Calculated properties

At the DFT-HSE06 level, MgBe2S3 in P-4m2 shows a ΔH_f of -1.25 eV/atom.

At the Boltzmann equation in r²SCAN+U level, MoO3Sm in Pnma, no. 62 (temperature: 300) (remark: without scattering by spins) shows an average lattice thermal conductivity at 300 K (r2SCAN+U) of 4.07 W/mK, a r2SCAN+U BTE phonon thermal conductivity κ_ph in the direction of poorest heat conduction at 300 K of 3.60 W/mK and a lattice thermal conductivity anisotropy κ_max/κ_min at 300 K (r2SCAN+U, BTE) of 1.34.

At the DFT-r2SCAN level, Ca2ScN2 in P-3m1 (spin-orbit: if heavy) shows a ρ_el-ph (T = 300 K, lowest-resistivity direction) of 4.13 μΩ-cm, a maximum-to-minimum directional resistivity ratio of 102.84, a r2SCAN Ziman electron-phonon resistivity at 77 K, SOC-corrected where applicable of 0.44 μΩ-cm, a d ln ρ_e-ph/dT at T = 300 K (r2SCAN, SOC-corrected where applicable) of 0.435 % per K, a r2SCAN Drude scattering time τ of electrons at 300 K, including any SOC correction of 122.4 fs and a Drude plasma frequency from r2SCAN, SOC-corrected where applicable of 2.55 eV.

At the r²SCAN+U level, BaBi2Co2O8 in R-3 shows a crystallographic density D_x of 6.94 g cm⁻³ and a decomposition energy (negative if stable) of 225 meV atom⁻¹.

At the DFT-r2SCAN level, the BReTa(201) surface in Pmma, no. 51 shows a vacuum work function of 4.75 eV.

At the r²SCAN+rVV10 level, Li3Ti8Co8NiSn3Sb5 in R3m shows a total magnetic moment per atom of 0.00 μB per atom.

At the DFT-r2SCAN level, Al2Nb7Sc3 in P4/mmm, no. 123 shows a volume per atom of 18.9 A^3/atom.

According to r²SCAN with the gap of HSE06, with independent particles, Al4Ga2S9 in Cmc21, no. 36 has an extinction coefficient κ of the film at a wavelength of 193 nm of 0.99 and a real part of the film's complex refractive index at 193 nm of 2.62.

At the DFT-r2SCAN level, GaLiPd in P3m1, no. 156 shows a volume per atom of 13.9 A^3/atom.

According to r²SCAN+U, F4MgMn in P2/c, no. 13 (remark: the magnetic order is undecided) has a maximum atomic magnetic moment μ_max of 4.26 μB, a magnetization of 0.82 T and an energy change from FM to the most stable non-FM ordering of 0.0 meV per magnetic atom.

At the DFT-r2SCAN level, the (114) surface of VB in I41/amd shows a specific surface energy of 3.75 J m⁻².

At the DFT-r2SCAN level, the Al4Pd3Pt(100) surface in I4/mmm, no. 139 shows a vacuum work function of 4.84 eV.

At the DFT-r2SCAN level, Al2BaCd4 in I4/mmm, no. 139 shows a ΔH_f of -0.09 eV/atom.

According to r²SCAN+rVV10, CdInTeI in R3m has a crystallographic density D_x of 5.29 g cm⁻³, a decomposition energy (negative if stable) of 99 meV atom⁻¹ and an E_coh per atom of 2.39 eV/atom.

At the DFT-r2SCAN level, Li3Au2Sn2 in P-4m2 shows a minimum plasma energy over polarizations of 6.49 eV, a second-highest principal plasma energy divided by the highest of 1, a solar absorptance of a flat surface of 23 %, a visible light transmittance of a film 10 nm thick of 66 %, a −ε_1/ε_2 at 633 nm of 3.31 and a reflectance R at λ = 633 nm of 86 %.

According to r²SCAN with the gap of HSE06, with independent particles, Al4C4Mg3Se in R-3m, no. 166 has an extinction coefficient κ of the film at a wavelength of 633 nm of 0.00 and a real part of the film's complex refractive index at 633 nm of 2.73.

According to DFT-HSE06, Al2HfS4 in P3m1 has a theoretical bandgap energy of 1.45 eV.

According to DFT-HSE06, Cs2N4O3 in P21, no. 4 has a theoretical E_g (direct) of 3.85 eV and a theoretical band-gap energy (incl. SOC) of 3.75 eV.

At the phonons alone in r²SCAN, at 300 K level, OZr2 in Pnnm, no. 58 (spin-orbit: if heavy) shows an intrinsic (phonon-limited) resistivity ρ_e-ph at T = 300 K (r²SCAN plus SOC correction, if any) of 34.88 μΩ-cm and a r2SCAN electron mean free path at 300 K, including any spin-orbit correction of 6.6 nm.

According to r²SCAN+rVV10, InSCl in P3m1 has a ΔH_f of -0.99 eV/atom.

According to DFT-r2SCAN, double perovskite Ba2O6SbSc has a proportion of the positive part of the thermal expansion coefficient α at 300 K cancelled by phonons with Grüneisen parameter γ < 0, from the r2SCAN functional of 0.00 % and an orientationally averaged coefficient of linear thermal expansion α_L at 300 K from fully quasiharmonic r²SCAN calculations of 9.1 ppm/°C.

At the r²SCAN+U level, O3W in P6, no. 168 shows a total magnetic moment per atom of 0.00 μB per atom.

According to AMSET without the carriers' screening of phonons (r²SCAN's bands fitted to HSE06's, with spin-orbit coupling), GeHgTe4Zn in I-4, no. 82 (temperature: 600, bands: hse06, carriers: electrons, doping: 19) has an AMSET-calculated electron mobility μ_e at 600 K of 17 cm2/V·s, an electron mobility μ_e at 600 K along the second-highest-mobility axis (AMSET) of 21 cm2/V·s, a ratio of POP to total scattering rate for electrons in the pristine crystal at T = 600 K of 95 %, a polar optical phonon scattering rate of electrons in the pure crystal at 600 K of 136.1 per ps, an AMSET-calculated mobility at 600 K for an electron concentration of 10¹⁹ cm⁻³ of 15 cm2/V·s and an electron conductivity σ_n at 600 K (10¹⁹ electrons/cm³, AMSET) of 25 S/cm.

At the r²SCAN+rVV10 level, NbNiTe5 in Cmcm, no. 63 shows a ΔH_f of -0.38 eV/atom.

At the DFT-r2SCAN level, BiPb in P63/mmc, no. 194 shows a modulus of rigidity (G) of 9.8 GPa and a Young's modulus of 27.4 GPa.

At the r²SCAN with the gap of HSE06, with independent particles level, GaO6TaTi in P42nm, no. 102 shows an extinction coefficient κ of the film at a wavelength of 193 nm of 0.93 and a real part of the film's complex refractive index at 193 nm of 2.34.

According to DFT-r2SCAN, the AuKO2(110) surface in Pmmm, no. 47 has a specific surface energy of 0.31 J m⁻².

According to r²SCAN+rVV10, NbO2 in C2/m, no. 12 has a ΔH_f of -2.83 eV/atom. When NbO2 (I41/a) is measured, the formation enthalpy is -796.2 kJ/mol (298 K).

At the DFT-r2SCAN level, Ag6Cd3Sb4Se9S3 in R3 shows a crystallographic density D_x of 5.44 g cm⁻³, a decomposition energy (negative if stable) of 27 meV atom⁻¹ and an E_coh per atom of 2.82 eV/atom.

According to AMSET without the carriers' screening of phonons (r²SCAN's bands fitted to HSE06's, with spin-orbit coupling), S3Sn13Te10 in R3, no. 146 (temperature: 300, bands: hse06, carriers: holes, doping: 19) has a ratio of POP to total scattering rate for holes in the pristine crystal at T = 300 K of 82 %, a polar optical phonon scattering rate of holes in the pure crystal at 300 K of 17.6 per ps and an AMSET thermopower at 300 K for 10¹⁹ cm⁻³ hole doping of 160 μV K⁻¹.

According to DFT-PBEsol, RbK3O in Cmcm has a volume per atom of 53.4 A^3/atom.

According to DFT-r2SCAN, the N8Sn3TaZn4(62-3) surface in Cm, no. 8 has a specific surface energy of 0.93 J m⁻².